DFT results

crystal & space group & system & functional & remark & result \\
\hline
Rh-substituted Al$_3$Ti(110) (Al-terminated, one Al → Rh, site depth 4.0 Å) & - & Rh relaxes off the site & rev-vdW-DF2 & this method missed its lab check on pure metals & reaction energy ΔE for host + Rh(s) → Rh-substituted host + Al(s) 0.43 eV \\
clean Co(0001) & - & ordered monolayer of the carboxylic acid C7H5F9O2 (R-COOH → RCOO* + ½ H2, R = 1H,1H,2H,2H-perfluorohexyl), 3.17 molecules per nm², 1 per cell & BEEF-vdW on rev-vdW-DF2 geometries & not checked against measurements; uncertain by about 0.2 μB & FM slab spin moment difference, coated minus uncoated 0.0 μB per molecule \\
reaction Ni(CO)4* → Ni(CO)3* + CO* on Ni-terminated δ-Ni2Si(100) (axes b < a < c) precovered with 5.7 CH3 per nm² & - & 1.05 nm² cell & rev-vdW-DF2 & this method missed its lab check on clean surfaces' barriers; the layer rearranges into a higher form than its reference, and a lower one may exist; the saddle is mainly another motion than the bond's breaking & E$_{TS}$ − E(gas-phase reactant) -0.99 eV \\
reaction MoCp(CO)2(NO)* → MoCp(CO)(NO)* + CO* on Mo(321) precovered with 10.8 H per nm² & - & 1.67 nm² cell & rev-vdW-DF2 & this method missed its lab check on clean surfaces' barriers & E$_{TS}$ − E(gas-phase reactant) -4.35 eV; ΔE$_{TS}$ relative to the clean surface (gas-phase reference for both) 1.47 eV \\
Ru(0001), with a quarter layer of O in hcp hollows (2×2) & - & C atom (bonded to 3 H and C; 5.1 Å above the adsorbate-free surface's top heavy atom; one of 3 alike) of intact adsorbed Mo(NtBu)2(NMe2)2, coverage 0.57 per nm² & RPBE ΔSCF on r2SCAN+rVV10 geometries & its lab check passed, but had no case like this; the hole is probably overscreened in this small cell; a charge-transfer final state, so the main line may lie higher & E$_B$(C 1s) (E$_F$ = 0, calibrated to one experimental line) 285.39 eV \\
monoclinic O$_2$Zr & P2$_1$/c & Cl-Sr pair (Cl$_\text{O}$–Sr$_\text{Zr}$), charge -2, spin 1/2, on the O site with 3 Zr at a mean 2.09 Å, about C1 symmetry, nucleus: Sr with 6 O at 2.28 to 2.52 Å and 1 Cl at 2.74 Å, part of the defect, 3.64 Å from the atom with the most spin & HSE06 & - & nuclear quadrupole coupling constant of ⁸⁷Sr 56.5 MHz; electric field gradient asymmetry parameter 0.50; Voronoi spin population of the atom 0.001 electrons; atomic d spin population ρ$_d$ (PAW sphere) 0.001 electrons \\
CH3CCH adsorbed on Al-terminated NiAl(100) & - & - & RPBE//rev-vdW-DF2 & the same calculation in rev-vdW-DF2 missed its lab check on binding energies & ΔG$_{ads}$ (harmonic approximation, 200 °C, 10 Pa) -0.84 eV; ΔG$_{ads}$ (harmonic approximation, 300 °C, 10 Pa) -0.57 eV; ΔG$_{ads}$ (harmonic approximation, 400 °C, 10 Pa) -0.30 eV \\
dimerized (100) surface of Si$_{0.5}$Ge$_{0.5}$ with (2×1) periodicity and one hydrogen atom adsorbed on each dimer atom & - & Cl atom (in Cl3Zr; bonded to Zr; one of 3 alike) of the adsorbed product of the step Si-H* + ZrCl4 → Si-ZrCl3* + HCl, coverage 0.82 per nm² & r2SCAN ΔSCF on r2SCAN+rVV10 geometries & not checked against measurements; one random arrangement of the alloy; the product may have lower forms & Cl 2p3/2 BE shift (reference: Cl attached to Zr in ZrCl$_4$ vapor) -2.03 eV; Cl 2p3/2 CLS in the initial-state approximation, relative to Cl bonded to Zr in isolated ZrCl$_4$ molecules -0.29 eV; final-state relaxation contribution to the Cl 2p3/2 chemical shift from chlorine bonded to zirconium in the free ZrCl$_4$ molecule -1.74 eV \\